When tetragonal CuAl<sub>2</sub>SbSe<sub>2</sub> (#119) is calculated with r2SCAN meta-GGA, the calculated bandgap is 0.54 eV.
We ran r2SCAN+D3(BJ) on trigonal HfSn<sub>3</sub>S<sub>6</sub>Se<sub>2</sub> (#156) ((10-10) in-plane biaxial strain of -1.5%) and found that its calculated bandgap is 0.57 eV.